{"compound": "P vacancy decorated with F near the interface of a pseudomorphic In0.5Ga0.5As layer on InP(001)", "system": "located in InP, interface 1 at a distance of 2.3 Å", "method": "HSE06", "remark": "one site in one model; not checked against measurements", "binding energy (positive if bound) relative to interstitial F 6.4 Å into the InP (Fermi level at the VBM of In0.5Ga0.5As) [eV]": 2.20, "binding energy (positive if bound) relative to interstitial F 6.4 Å into the InP (Fermi level at mid-gap of In0.5Ga0.5As) [eV]": 1.68}